Q: What does r²SCAN+rVV10 give for the reaction W-O + HF → W-F + H-O of one molecule with one W-O bond in vitreous WO3 (at one 1.71 Å bond picked for a low transition state, with the attacked W bonded to 5 O, and the leaving O to 1 W) (remark: not checked against measurements; a learned potential made the glass; its cells are open ones, with large voids; the search is unsure in glasses with a metal)?
A: The energy of the molecular precursor state relative to the gas-phase molecule plus the empty glass is -0.56 eV.

Task: estimate the rev-vdW-DF2 on r²SCAN+rVV10 geometries result for the reaction Ta-O + CH3OH → Ta-OCH3 + H-O of one molecule with one Ta-O bond in vitreous Ta2O5 (at one 1.97 Å bond picked for a low transition state and for a low product, with the attacked Ta bonded to 6 O, and the leaving O to 2 Ta at an angle of 171° to the bond) (remark: not checked against measurements; a learned potential made the glass; other bonds change too; the search is unsure in glasses with a metal).
Answer: energy of the molecular precursor state relative to the gas-phase molecule plus the empty glass 0.01 eV

Task: estimate the rev-vdW-DF2 on r²SCAN+rVV10 geometries result for the reaction Mg-O + H2 → Mg-H + H-O of one molecule with one Mg-O bond in vitreous MgSiO3 (at one 2.01 Å bond picked for a low transition state, with the attacked Mg bonded to 4 O, and the leaving O to 1 Si and 3 Mg at angles of 88°, 91° and 122° to the bond) (remark: not checked against measurements; a learned potential made the glass; the search is unsure in glasses with a metal; includes a lasting rearrangement of the glass).
Answer: energy of the molecular precursor state relative to the gas-phase molecule plus the empty glass 0.48 eV

Q: What does rev-vdW-DF2 on r²SCAN+rVV10 geometries give for the reaction Te-O + H2O → Te-OH + H-O of one molecule with one Te-O bond in amorphous TeO2 (at one 2.13 Å bond picked as typical, with the attacked Te bonded to 4 O, and the leaving O to 2 Te at an angle of 132° to the bond) (remark: not checked against measurements; a learned potential made the glass; other bonds change too)?
A: The energy of the molecular precursor state relative to the gas-phase molecule plus the empty glass is -0.12 eV.